DFT results

Task: estimate the transition-state theory on rev-vdW-DF2//r2SCAN+rVV10 (no better than guessing on published processes) result for the initial uptake of HfCl4 after the inhibitor iodoethane (100 Pa; a layer with a one-molecule gap in each cell wherever it stays) on pair of bare W(110) and, as its reference, amorphous SiO2 with 4.1 OH/nm² (precursor partial pressure 10 Pa) (remark: this method missed its lab check on sticking probabilities; first steps on ideal surfaces, not a film's selectivity; one patch of a glass that a learned potential made; the slab has a lower form; this approach missed its lab check on selectivity; uptake on W(110) may be too high).
Answer: decadic logarithm of the uptake rate ratio r(W(110))/r(SiO2) at 150 °C 0.1 and decadic logarithm of the uptake rate ratio r(W(110))/r(SiO2) at 250 °C 0.2